First-principles data

r2SCAN+rVV10 predicts that Ti3Ir2NiGa2Si [Amm2] has a ΔHf of -0.8 eV/atom.
r2SCAN predicts that the neutral point defect Irᵢ in CaTi₂Ir₃ [P4/mmm] (54-atom cell, from the pure elements) has a formation energy E_f of 3.3 eV.
HSE06 gives a (001) slab of SrRh₂As₂ [P2₁/c] (16.7 Å film) a theoretical bandgap of 0.0 eV.
r2SCAN gives S substituting for Cl in Rb2NbCl6 [Fm-3m] (1 in 24) an energy of substitution of 0.6 eV.
PBEsol gives a (100) slab of SbTeSe [C2/m] (12.5 Å film) an electron work function of 5.2 eV.
HSE06 predicts that WRh₂Co [Ama2] has a magnetic moment per atom of 0.4 Bohr magnetons per atom.
M06-SX predicts that Cu₃AsS₄ [P-43m] has a density of states N(E) averaged over approximately EF ± 0.4 eV of 0.092 states/eV per atom.
HSE06 gives the neutral point defect Al_In in InAl₃As₄ [P3m1] (32-atom cell, from the pure elements) (remark: doubtful: it includes the strain energy of another functional's geometry) a formation energy E_f of -0.7 eV.
HSE06 predicts that the neutral point defect Va_Ge (site 3 of 4) in SnGe₄Se₄Te [Cm] (30-atom cell) has a theoretical largest energy gap near the Fermi level of 0.418 eV and a theoretical energy gap between occupied and unoccupied states of 0.000 eV.
LDA predicts that PuPt₂Si₂ [P4/nmm] (remark: not the ground state) has a magnetic moment per atom of 1.1 Bohr magnetons per atom.
rMS-RPBEl predicts that Ni substituting for Nb (6-fold site) in Nb3Si2 [P4/mbm] (1 in 18) has a density of states N(E) averaged over approximately EF ± 0.4 eV of 0.497 states/eV per atom.
LDA predicts that the point defect Tl_Cd in a sheet of CdBr₂ (1 in 12) (remark: doubtful: it includes the strain energy of another functional's geometry) has an energy of substitution of 1.3 eV.